Calculated properties

When a wurtzite Al0.67Sc0.33N(0001) film sandwiched between Ti-terminated TiN(111) electrodes under short-circuit conditions (8 cation planes thick, ordered alloy with zigzag chains of the rarer cation, rock-salt TiN strained to fit the film, abrupt single-domain model, with Al in place of all the outermost cations at its top interface, polarized toward the top interface) is calculated with r2SCAN+rVV10 (remark: not checked against measurements; the electrode is strained by up to 5.6%), the polarization along the film normal for the mid-film geometry at zero electric field, with respect to the layered hexagonal structure is 111.1 μC cm⁻², the electric displacement field at the center of the film is 114.3 μC cm⁻² and the out-of-plane strain at the film centre with respect to bulk constrained to the same in-plane lattice is 0.8 %.